Computed values

We ran LDA on Al3NO3 in R-3m (remark: doubtful: it includes the strain energy of another functional's geometry) and found that its heat of formation is -3.0 eV per atom.

We ran r²SCAN on ordered K$_{0.75}$Rb$_{0.25}$Br in Cmmm and found that its heat of formation is -2.1 eV per atom.